DFT (r2SCAN) run on Mg3CoAl3Si2 (P-62m) finished: quadrupole coupling size (Co) = 51.9 MHz, highest NQR line (Co) = 11.1 MHz, field gradient Vzz (Al) = 1.31 ×10²¹ V/m², field gradient's asymmetry (Al) = 0.92, quadrupole coupling size (Al) = 4.64 MHz, highest NQR line (Al) = 1.24 MHz